Computed values

Ge8ScY3 in C222 | r2SCAN+SOC (remark: doubtful: it includes the strain energy of another functional's geometry) | mixing energy relative to YGe2 and ScGe2 in the I41/amd structure: 12.50 meV per atom